Calculated properties

According to DFT (r2SCAN), a Ga atom (bonded to 4 O; 3.51 Å from the defect) at an O vacancy (charge +2; the missing O was bonded to 1 In and 2 Ga; nearest metals In at 2.3 Å, Ga at 2.5 Å, Zn at 2.9 Å, Ga at 3.1 Å and Ga at 3.5 Å) in low-density amorphous InGaZnO₄ (5.53 g/cm³) (remark: such values missed their lab check; a learned potential made the glass) has a gallium-71 quadrupolar coupling C_Q of 12.3 MHz and a quadrupole asymmetry parameter η of 0.34.
At the HSE06 on r²SCAN geometries level, a Ga atom (bonded to 5 O at 1.83 to 2.05 Å) in amorphous Ga2O3 (defect-free, quenched sample 4) (remark: such values missed their lab check; a learned potential made the glass) shows a gallium-71 quadrupolar coupling C_Q of 9.9 MHz.